Calculated properties

When Cu3SbS4 (famatinite, I-42m) is measured, the density is 4.687 g/cm³ (299 K, X-ray density).
Q: What does r2SCAN give for enargite-type Cu3SbS4?
A: The density is 4.73 g/cm³, the energy above competing phases is 21 meV/atom and the cohesive energy is 3.56 eV/atom.

Task: estimate the r2SCAN result for Dy3Au4Si4 (dysprosium gold silicide) [Immm, #71].
Answer: density 11.07 g/cm³, energy above competing phases 31 meV/atom and states at Fermi level 0.19 per eV per atom

Q: What does r2SCAN+U give for LiMn2AsO6 [P1, #1]?
A: The density is 4.76 g/cm³ and the energy above competing phases is 36 meV/atom.

Q: What does r2SCAN+rVV10 give for MoIBr3 [P2/m, #10]?
A: The density is 4.63 g/cm³, the energy above competing phases is 46 meV/atom and the cohesive energy is 2.95 eV/atom.

Task: estimate the r2SCAN result for YHfTaO6 [Cc].
Answer: density 8.14 g/cm³, energy above competing phases 43 meV/atom and cohesive energy 7.54 eV/atom

Task: estimate the r2SCAN+rVV10 result for Na4Ag3Cl7 (sodium silver chloride) [I4/mmm, #139].
Answer: density 3.71 g/cm³, energy above competing phases 4 meV/atom and cohesive energy 3.17 eV/atom

Q: What does r2SCAN give for Ba3Mg4Cu2Ge6 (barium magnesium copper germanide) [I4/mmm, #139]?
A: The density is 5.14 g/cm³, the cohesive energy is 3.42 eV/atom and the states at Fermi level is 0.262 per eV per atom.

Task: estimate the r2SCAN+U result for K3FeF6 (potassium iron fluoride) [Fm-3m, #225].
Answer: density 2.81 g/cm³ and energy above competing phases 34 meV/atom

Task: estimate the PBE result for LaSc6S8 (lanthanum scandium sulfide) [R-3, #148].
Answer: density 3.21 g/cm³, energy above competing phases 237 meV/atom, cohesive energy 5.30 eV/atom and states at Fermi level 0.65 per eV per atom

Task: estimate the r2SCAN+U result for AgNi3Cl8 (silver nickel chloride) [P2/m, #10].
Answer: density 3.58 g/cm³ and energy above competing phases 21 meV/atom

Q: What does r2SCAN+D4 give for C2S2Cl4 [P21/c, #14]?
A: The density is 2.16 g/cm³ and the energy above competing phases is 219 meV/atom.

Task: estimate the PBE result for Na3(SO4)Br [R3m, #160].
Answer: density 2.46 g/cm³, energy above competing phases 44 meV/atom and cohesive energy 3.95 eV/atom

Task: estimate the r2SCAN result for AgMo2O6 [Pmmn].
Answer: density 5.16 g/cm³, energy above competing phases 80 meV/atom, cohesive energy 5.22 eV/atom and states at Fermi level 0.09 per eV per atom

Q: What does r2SCAN give for Ta2MoC3 (tantalum molybdenum carbide) [P-3m1, #164]?
A: The density is 12.58 g/cm³, the energy above competing phases is 112 meV/atom, the cohesive energy is 7.80 eV/atom and the states at Fermi level is 0.40 per eV per atom.

Q: What does r2SCAN give for K2NaLiO2 (potassium sodium lithium oxide) [Ibam, #72]?
A: The density is 2.66 g/cm³, the energy above competing phases is 32 meV/atom and the cohesive energy is 3.06 eV/atom.

Q: What does r2SCAN give for Hf3B4As [P-6m2, #187]?
A: The density is 11.29 g/cm³, the energy above competing phases is 116 meV/atom, the cohesive energy is 6.81 eV/atom and the states at Fermi level is 0.28 per eV per atom.